Compound	Symmetry	Case	measured	Functional	Remark	Result
hexagonal NiNb$_{3}$S$_{6}$	P6$_{3}$22	Ni-site Ga (Ga$_{\mathrm{Ni}}$), substituted fraction x = 1/4	-	DFT (r2SCAN)	-	lattice constant a 5.813 Å; lattice constant c 12.01 Å; mean distance from the doped site to its 6 nearest neighbours 2.460 Å; change in volume per atom 0.754 %
hexagonal AuPdO$_{2}$	P6$_{3}$/mmc	Au-site Ga (Ga$_{\mathrm{Au}}$), substituted fraction x = 1/8	-	DFT (PBEsol)	-	density of states within about 0.4 eV of the Fermi level 0.560 states/eV per atom
tetragonal Al$_{2}$Mo$_{5}$Ti	P$\bar{4}$m2	neutral Ti antisite on the Al site (Ti$_{\mathrm{Al}}$), calculated in a cell of 32 atoms	-	hybrid DFT (HSE06)	-	density of states within about 0.4 eV of the Fermi level 0.409 states/eV per atom
monoclinic SnTaS$_{4}$	P2$_{1}$/m	-	-	r2SCAN+D3(BJ)	-	formation energy -0.9 eV/atom
FeNi2S4	I41/amd	neutral S vacancy, 28-atom cell	-	PBEsol+DMFT	-	largest lasting moment of a d shell in the paramagnet 2.482 μB; largest instantaneous moment of a d shell 2.756 μB
monoclinic FeOBr	P2/c	neutral vacant Br site (Va$_{\mathrm{Br}}$), calculated in a cell of 24 atoms	-	HSE12	-	calculated gap between filled and empty levels 1.773 eV; net spin moment of the cell 1 μB; largest spin moment on one atom 4.069 μB
MgTiTa2O8	C2	neutral O vacancy (next to 2 Ta and 1 Ti), 48-atom cell	-	MN15	-	calculated gap between filled and empty levels 3.103 eV
tetragonal Pt$_{3}$FeY$_{2}$Ge$_{4}$	P$\bar{4}$m2	neutral Fe antisite on the Ge site (Fe$_{\mathrm{Ge}}$) (site 3 of 3), calculated in a cell of 30 atoms	-	DFT (PBEsol)	doubtful	mean outward shift of the defect site's first shell of neighbours -0.050 Å; largest shift of a host atom 0.086 Å
tetragonal Zr$_{4}$Mg$_{5}$	I4/mmm	-	-	hybrid DFT (HSE06)	doubtful: it includes the strain energy of another functional's geometry	formation energy 0.0 eV/atom
cubic Bi$_{4}$Ge$_{3}$O$_{12}$	I$\bar{4}$3d	Bi-site Ru (Ru$_{\mathrm{Bi}}$), substituted fraction x = 1/8	undoped Bi4Ge3O12 (eulytite, I-43d): band gap = 4.1 eV (298 K, approximate)	HSEsol	-	calculated widest gap near the Fermi level 2.437 eV; calculated gap between filled and empty levels 2.437 eV; net spin moment of the cell 1 μB; largest spin moment on one atom 0.700 μB
rhombohedral Pt$_{3}$Hf$_{2}$Mg$_{2}$	R3m	Mg-site Cd (Cd$_{\mathrm{Mg}}$) (13-fold site), substituted fraction x = 1/8	-	hybrid DFT (HSE06)	-	density of states within about 0.4 eV of the Fermi level 0.214 states/eV per atom
rhombohedral Bi$_{2}$RuNaO$_{6}$	R3	neutral vacant Bi site (Va$_{\mathrm{Bi}}$) (site 1 of 2), 30 atoms per supercell, pure elements as reference	-	PET-OMAD-S (machine-learned potential)	-	formation energy 3.6 eV
BaMnPF	P4/nmm	-	-	HSEsol	-	largest spin moment on one atom 3.503 μB
orthorhombic Al$_{6}$Rh$_{5}$Ru(0 0 1) surface	Immm	6.3 Å thin film	-	DFT (r2SCAN)	-	work function 4.7 eV
Mg2ScZn	F-43m	neutral Mg vacancy (next to 4 Mg and 4 Zn), 32-atom cell	-	mTASK	-	density of states within about 0.4 eV of the Fermi level 0.333 states/eV per atom
rhombohedral NbTaNa$_{2}$O$_{6}$	R3	-	-	DFT (r2SCAN)	-	formation energy -2.8 eV/atom
tetragonal Sn$_{2}$Pt$_{2}$MnLi	P$\bar{4}$m2	-	-	SevenNet-l3i5 (machine-learned potential)	-	volume 20 Å³/atom
trigonal HfI$_{3}$	P$\bar{3}$1m	neutral vacant Hf site (Va$_{\mathrm{Hf}}$), I-rich case, periodic cell with 24 atoms	-	DFT-LDA	doubtful: it includes the strain energy of another functional's geometry	formation energy -4.3 eV
tetragonal IrUSi$_{3}$	I4mm	-	-	DFT (PBEsol)	-	volume 16 Å³/atom
orthorhombic AuAgCs$_{2}$Cl$_{4}$F$_{2}$	Fmmm	-	-	r2SCAN+D3(BJ)	doubtful: it includes the strain energy of another functional's geometry	formation energy -1.5 eV/atom
tetragonal BiSrLi(1 0 0) surface	P4/nmm	9.6 Å thin film	-	DFT (PBEsol)	-	ionization potential 3.3 eV
monoclinic Y$_{3}$PSbAs	C2/m	-	-	hybrid DFT (HSE06)	-	calculated band gap 0.0 eV
monoclinic Al$_{4}$Cu$_{5}$Co	C2/m	-	-	DFT (PBEsol)	-	bulk modulus 134 GPa
La2Mn2CGe2	C2/m	-	-	DFT (r2SCAN)	-	bulk modulus 90 GPa